Simulation summary

Q: What does AM05 give for Ta3Mn3Co3AlGa2 (Imm2) (remark: doubtful: it includes the strain energy of another functional's geometry)?
A: The formation energy referenced to the F-43m phases of TaMnCoGa and TaMnCoAl is -0.733 meV/atom.